Computed values

compound, space group, case, theory, remark, result
ordered In0.125Al0.875N, Cm, "Ag atom occupying an In lattice site (AgIn), chemically ordered alloy", DD-RSH-CAM, -, emission width at 300 K (electron capture at charge -1) 0.52 eV
clean TiN(100) slab, -, "surface Ti atom (bonded to 5 N, and to Cl of the adsorbate; 0.1 Å below the adsorbate-free surface's top heavy atom; one of 3 alike) beside intact adsorbed AlCl3, adsorbate coverage of 0.86 per nm²", RPBE ΔSCF on r²SCAN+rVV10 geometries, "its lab check passed, but had no case like this; its calibration, in a metal, may not carry over", "core-level Ti 2p3/2 binding energy (from the Fermi level, calibrated to one measured line) 454.79 eV"
rs-GaN with 12.5% Ge and 4.17% charge-compensating vacancies on the cation sites, -, "zero stress, one Ga40Ge6N48 special quasirandom structure (SQS)", r2SCAN, not checked against measurements, lattice constant a 4.220 Å
amorphous SiOₓ (x = 1.5) containing one interstitial Li atom, -, "q = +1, mean over supercells", r2SCAN, the glass is a bond-switching model, net spin moment (at the start of migration) 0 μB; distance from Li to its nearest atom (at the start of migration) 1.94 Å; strain energy of the glass (at the start of migration) 0.53 eV
c-C(CC)CCHCHCHCH/Mo(111), -, -, RPBE//rev-vdW-DF2, the same calculation in rev-vdW-DF2 missed its lab check, formation energy (against CH4(g) and H2(g)) 9.67 eV
"amorphous silicon nitride with 20 at.% incorporated H (SiN:H, simulated as Si44N62H26)", -, one triplet O2 molecule, rev-vdW-DF2 on r²SCAN+rVV10 geometries, "not checked against measurements; the glass is a bond-switching model; the search can miss sites where the gas takes an electron or reacts; for the intact gas, which may also react with the glass; may be too low, as a cell with no path isn't counted; in some cells the gas is partly an ion, which semilocal DFT favours, or some of the gas's spin passes to the glass", "barrier to permeation (highest point of the easiest path through the glass, relative to the free gas, median over 4 cells) 1.82 eV; barrier to diffusion (highest point of the easiest path through the glass, relative to the lowest site, median over 4 cells) 1.68 eV"
gas-phase dissociative ionization e⁻ + SiF3(acac) → SiF3 + acac⁺ (rearranged) + 2 e⁻, -, acac: acetylacetonato, PBE0-D3(BJ)//ωB97X-D3(BJ), not checked against measurements, thermochemical threshold energy at 0 K 12.98 eV
"atomic H adsorbed on Pt(111), with a quarter layer of O in fcc hollows (2×2)", -, coverage 0.94 per nm², r²SCAN+rVV10, the program warned about an electronic state, net Bader charge on the adsorbate 0.03 e; work function change on adsorption -0.03 eV; magnitude of the adsorbate's Hirshfeld spin moment 0.00 μB
"clean Si(001)-2×1, calculated in a cell of four dimers", -, "reaction SiHCl3(g) → SiHCl2* + Cl* (dissociative adsorption; the two halves go to the two atoms of one dimer) at whichever two nearby dimer atoms give the lowest path (bare Si and bare Si), 1.18 nm² cell", HSE06-D3(BJ)//r²SCAN+rVV10, not checked against measurements, adsorption energy before reaction (negative if bound) -0.54 eV; reaction energy (from the separated reactants to the product) -2.66 eV
regular O atom near the a-Al2O3/a-In3GaZn2O8 interface, -, "2.0 Å into the amorphous Al2O3 from interface 1, total charge +1, reaction: O-H → H on another O, sought towards the channel's middle", HISS + transition-state theory with a kT/h prefactor, one path at one site in one model; not checked against measurements, log10 of the zero-point-corrected forward rate per second (at 125 °C) -10.4; log10 of the zero-point-corrected forward rate per second (at 400 °C) -0.7; log10 of the zero-point-corrected reverse rate per second (at 125 °C) 0.1; log10 of the zero-point-corrected reverse rate per second (at 400 °C) 5.6
surface reaction Cp_ad → cyclo[CCHCHCHCH]_ad + H_ad on CoSi2(110) terminated by Co and Si, -, -, harmonic transition-state theory on rev-vdW-DF2, this method missed its lab check on barriers, "log10 of the forward rate constant in s⁻¹ (200 °C) 2.4; log10 of the forward rate constant in s⁻¹ (300 °C) 4.4; log10 of the forward rate constant in s⁻¹ (400 °C) 5.9; log10 of the backward rate constant in s⁻¹ (300 °C, per site at unit coverages) 5.7"
m-ZrO2(001) surface hydroxylated with 7.5 bridge-bonded OH per nm², -, "reaction O-H* + AlMe2Cl → O-AlMeCl* + CH4 (first ligand exchange), 1.07 nm² simulation cell", r²SCAN+rVV10, not checked against measurements, "adsorption energy before reaction (negative if bound) -2.22 eV; reaction energy (from the separated reactants to the separated products) -2.32 eV; reaction energy (from the separated reactants to the separated products, at the best site found) -3.86 eV; reaction energy (from the separated reactants to the adsorbed products, before desorption) -2.49 eV; desorption energy of the gaseous product 0.17 eV"
amorphous In-Ga-Zn oxide (In:Ga:Zn = 3:1:1), -, "O atom (bonded to 1 In and 2 Zn at 1.88 to 2.07 Å), defect-free, quenched sample 2", r²SCAN with semicore states, "such values missed their lab check; a learned potential made the glass; the sign means little, as η is near 1", quadrupole coupling C_Q of ¹⁷O -5.12 MHz
"As dangling bond (backed by one Al, one Ga and one In) with added Cl near the interface of Al2O3 on As-terminated In0.5Ga0.5As(001)", -, "0.8 Å inside In0.5Ga0.5As from interface 2, where its bottom As-terminated (001) surface meets Al2O3", r2SCAN, one site in one model; shallow levels aren't counted; a lower structure may be missing; the passivant doesn't stay bonded at the defect; includes a wider rearrangement of the stack; the defect moves or rebonds away from this site, stable charge across the gap of In0.5Ga0.5As -2 e
"h-BN monolayer, free-standing, with a 21.8° tilt grain boundary of 5- and 7-membered rings with like-atom N-N bonds, and one Mo atom", -, -, HSE06+rVV10 on r²SCAN+rVV10 geometries, "not checked against measurements; a trap on the path costs more to leave; from below, a trap on the path costs more to leave; the highest hop lies on one face, not in the crossing", barrier to pass through the sheet from where it lands (from above) 1.11 eV; barrier to pass through the sheet from where it lands (from below) 1.09 eV
BO(a) → B(a) + O(a) dissociation step on the Rh(211) facet, -, -, rev-vdW-DF2, not checked against measurements, reaction energy (each species adsorbed separately) 0.86 eV
Mo3Al, Pm-3n, Mo-site vacancy (VMo), PBEsol + transition-state theory with r²SCAN vibrations, the same calculation in r2SCAN missed its lab check on diffusion in compounds, log10 of the defect's own diffusion coefficient in cm²/s at 300 °C -16.1
perovskite SrTiO3, -, "(110) film clamped to the lattice of SrRuO3, space group Cc, pseudocubic axes a ≤ b", PBEsol, not checked against measurements, lattice constant a 3.893 Å; lattice constant b 3.893 Å; lattice constant c 3.900 Å; volume per formula unit 59.11 Å³; mean bond angle at the anions that join octahedra 170.2 degrees; largest deviation of a cell angle from 90° 0.2 degrees
IGZO, P2/m, "vacancy–Sn defect pair (VIn–SnIn), Ga and Zn ordered in rows, charge -1, spin 1/2, on the In site with 6 O at a mean 2.19 Å and the In site with 6 O at a mean 2.19 Å, about C1 symmetry, nucleus: In with 6 O at 2.13 to 2.22 Å, 5.06 Å from the atom with the most spin", DD-PBE0 on HSE06 geometries, the isotropic part lacks core polarization, isotropic ¹¹⁵In hyperfine coupling a -5.91 MHz; axial ¹¹⁵In hyperfine coupling b (A∥ = a + 2b) 0.26 MHz
zinc-blende GaP, F-43m, "vacancy of Ga next to interstitial H, charge 0, C3v symmetry", r2SCAN, -, "bond length H-P (at the defect, 64-site cell, one k-point) 1.417 Å; net spin moment 2 μB"
amorphous InGaZnO_x (In/Ga/Zn molar ratio 4/1/1), -, "H atom (neighbours Zn at 1.74 Å (which has 4 O), In at 2.08 Å (5 O), In at 2.09 Å (5 O); nearest O at 2.58 and 2.72 Å) at an O vacancy holding one H (charge 0; as H on metal; the missing O was bonded to 3 In and 1 Zn; nearest metals Zn at 1.6 Å, In at 2.1 Å, In at 2.2 Å, In at 3.6 Å and In at 3.6 Å)", LAK on r²SCAN geometries, not checked against measurements; a learned potential made the glass; this form is never the stable one in HSE06, isotropic ¹H hyperfine coupling 6.6 MHz; principal ¹H hyperfine value (smallest in size) 5.8 MHz; principal ¹H hyperfine value (middle in size) 6.1 MHz; principal ¹H hyperfine value (largest in size) 7.9 MHz
gas-phase ion-pair formation e⁻ + GeMe2 → GeMe⁺ + CH3⁻ + e⁻, -, -, B2GP-PLYP-D3(BJ)//ωB97X-D3(BJ), not checked against measurements; a structure keeps a stray imaginary mode, thermochemical threshold energy at 0 K 9.69 eV
[Fe(CN)4(H2O)2]²⁻ dianion in the aqueous phase, -, "octahedral, singlet, ligand bound by 4 C; ligand, in any protonation state: cyanide", ωB97M-V/SMD//B3LYP-D4 with 12 explicit outer waters, a species may have a lower form, total intrinsic atomic orbital charge on the outer waters -0.27 e
gas-phase dissociative ionization e⁻ + InMe2(OPh) → InMe2 + OPh⁺ + 2 e⁻, -, -, B2GP-PLYP-D3(BJ)//ωB97X-D3(BJ), not checked against measurements, thermochemical threshold energy at 0 K 11.49 eV